Crystal & Space group & Functional & Remark & Formation energy from the elements [eV atom⁻¹] & observed \\
\hline
trigonal V$_2$Cu$_2$MgBaO$_8$ & P-3, no. 147 & r2SCAN+D3(BJ)-ATM & - & -2.41 & - \\
orthorhombic PbRb$_2$Sb$_2$ & Ibam, no. 72 & DFT (LDA) & doubtful: it includes the strain energy of another functional's geometry & -0.23 & - \\
rhombohedral NiCoYLaSe$_6$ & R3, no. 146 & DFT-r2SCAN & - & -1.11 & - \\
Y2C electride & R-3m & RPA@r2SCAN & - & -0.45 & - \\
rhombohedral AlTe & R-3m, no. 166 & rev-vdW-DF2 & - & -0.39 & - \\
hexagonal ZnAuY$_2$Si$_2$ & P-6m2, no. 187 & SevenNet-0 (machine-learned potential) & - & -0.75 & - \\
rhombohedral Ba$_4$N$_2$HI & R-3m, no. 166 & DFT-r2SCAN & - & -0.99 & - \\
rhombohedral PbSrNa$_2$Br$_6$ & R3, no. 146 & DFT-HSE06 & - & -1.72 & - \\
Nb10CoIr & C2/m & MACE-MPA-0 (machine-learned potential) & - & -0.14 & - \\
trigonal MoNbHfN$_3$ & P312, no. 149 & DFT-r2SCAN & - & -1.10 & - \\
orthorhombic Ru$_3$Fe$_3$NbTa$_2$Ti$_3$ & Cmm2, no. 35 & DFT-r2SCAN & - & -0.38 & - \\
rhombohedral SnMg$_2$GeO$_6$ & R3, no. 146 & DFT-PBEsol & - & -2.22 & - \\
LiTaPtHg & F-43m & DFT-PBEsol & - & -0.26 & - \\
trigonal PdPtTe$_3$S & P3m1, no. 156 & HSE06+D3(BJ) & - & -0.43 & - \\
AgBiW2O8 & P-1 & DFT-PBEsol & - & -1.75 & - \\
orthorhombic CdHg$_3$SeTe$_3$ & Pmm2, no. 25 & PET-MAD-S 1.6+D3(BJ) (machine-learned potential) & - & -0.29 & - \\
rhombohedral Fe$_2$O$_3$ & R-3c, no. 167 & DFT-HSE06 & - & -1.28 & formation enthalpy -824.25 kJ/mol (α, 298 K) \\
Hf2ZrNi & P4/mmm & DFT-r2SCAN & - & -0.19 & - \\
orthorhombic SnAg$_2$SrGe & Imm2, no. 44 & optB88-vdW & doubtful: it includes the strain energy of another functional's geometry & -0.27 & - \\
cubic InRhNbLi & F-43m, no. 216 & DFT-PBEsol & - & -0.39 & - \\
tetragonal CuTi$_4$ & I4/m, no. 87 & DFT-PBEsol & - & 0.00 & - \\
orthorhombic W$_2$Ti$_2$CN$_3$ & Pmm2, no. 25 & DFT-r2SCAN & - & -0.73 & - \\
hexagonal RuGe$_2$Al$_6$ & P-62m, no. 189 & DFT-HSE06 & - & -0.26 & - \\
tetragonal Hg$_2$SiGeP$_4$ & I-4, no. 82 & WC & - & -0.05 & - \\